LaYCuZn in P4mm by r2SCAN meta-GGA => CIELAB lightness L* 76, CIELAB a* 2, color parameter b* -4, CIELAB chroma 4
CuNi$_{2}$Pt$_{3}$ in P4/mmm, no. 123 by r2SCAN meta-GGA => avg. Bader vol. (Ni) 9.8 Å^3, avg. Bader vol. (Pt) 16.6 Å^3, avg. Bader vol. (Cu) 10.2 Å^3